vanadium oxide (V<sub>2</sub>O<sub>5</sub>) [No. 25], lattice fixed to that of Ta<sub>2</sub>O<sub>5</sub> by PBE (remark: doubtful: a control may not isolate what it is meant to, or may not be quite as described) → density of states within about 0.4 eV of the Fermi level 0.253 states/eV per atom
copper gallium oxide (CuGaO<sub>2</sub>) [No. 156], biaxially strained by +1% in the (0001) plane by LDA → density of states within about 0.4 eV of the Fermi level 0.408 states/eV per atom, largest spin moment on one atom 0.000 μB
Hf2TiN3 [C2/m], +1.2% uniaxial strain along [001] by PBE → density of states within about 0.4 eV of the Fermi level 0.368 states/eV per atom, energy relative to the unstrained cell 1.762 meV/atom, uniaxial stress, positive in tension 4.266 GPa
Si3C [P3m1], at 1.5 GPa by PBEsol → density of states within about 0.4 eV of the Fermi level 0.251 states/eV per atom
zirconium molybdenum nitride (ZrMo<sub>3</sub>N<sub>4</sub>) [No. 164] by r²SCAN+rVV10 → density of states within about 0.4 eV of the Fermi level 0.382 states/eV per atom
molybdenum hafnium sulfide (Mo<sub>3</sub>HfS<sub>8</sub>) [No. 187] by LDA → density of states within about 0.4 eV of the Fermi level 0.117 states/eV per atom
titanium hafnium niobium oxide (TiHf<sub>2</sub>NbO<sub>8</sub>) [No. 35], [001]–[100] shear strain: +4.5% by LDA (remark: doubtful) → density of states within about 0.4 eV of the Fermi level 0.351 states/eV per atom, spin polarisation near the Fermi level 34.47 %
hafnium titanium vanadium hydride (HfTiV<sub>4</sub>H<sub>8</sub>) [No. 82], at 4 GPa by r2SCAN → density of states within about 0.4 eV of the Fermi level 0.455 states/eV per atom
Ta<sub>3</sub>AlC<sub>2</sub> MAX phase, biaxially strained by +1% in the (0001) plane by PBE → density of states within about 0.4 eV of the Fermi level 0.224 states/eV per atom
sodium lithium selenide (Na<sub>5</sub>LiSe<sub>6</sub>) [No. 189], [001] axis strained uniaxially by +0.8% by LDA → density of states within about 0.4 eV of the Fermi level 0.313 states/eV per atom
tungsten rhenium oxide (WRe<sub>2</sub>O<sub>9</sub>) [No. 123] by PBE → density of states within about 0.4 eV of the Fermi level 0.158 states/eV per atom
Sr<sub>2</sub>FeO<sub>3</sub>Cl [No. 129], NM calculation by r2SCAN (remark: doubtful) → density of states within about 0.4 eV of the Fermi level 0.596 states/eV per atom